First-principles data

According to PBEsol on r2SCAN+rVV10 geometries, a free-standing (001) film of 6 cation layers cut from polar orthorhombic (Pca21) Hf0.5Zr0.5O2 (polar axis c, Hf and Zr in alternate planes, 1×2 cell, with 2 × (OH⁻ added on the positive face and H⁺ added on the negative face), doped with 1 Ta for Hf and 1 N for O per 53 Å² cell, dopants in the outermost cation layer at the polarization's positive face) (remark: not checked against measurements; includes a lasting rearrangement of the host) has a dissolution energy of monoclinic TaON in the host, releasing monoclinic HfO2 of -0.748 eV per Ta.
At the one-shot HSE06 on r2SCAN+rVV10 orbitals and geometries level, a free-standing slab model of the anatase (I41/amd) TiO2 (101) surface containing 6 cation layers (2×1, no adsorbates, 1 Ta_Ti + 1 N_O / 39 Å², dopants in the outermost cation layer) (remark: not checked against measurements) shows a solution energy (taking up monoclinic TaON and giving off rutile TiO2) of 0.173 eV per Ta.